* Ru<sub>2</sub>NiCuLa<sub>2</sub>Ge<sub>4</sub> in C222, #21: r2SCAN meta-GGA mean distance from Cu to its 4 nearest neighbours 2.458 Å